Task: estimate the DFT-r2SCAN result for olivine-type Mn2SiS4.
Answer: maximum atomic magnetic moment μ_max 4.34 μB, magnetization 0.00 T and ferromagnetic stabilization energy relative to the lowest competing magnetic order -64 meV per magnetic atom